orthorhombic Li2CaGe (space group Pnnm) / HSE06 hybrid DFT / E_f: -0.44 eV per atom
tetragonal YMnSi (space group P4/nmm) / r2SCAN meta-GGA / atomic volume: 19.3 Å³/atom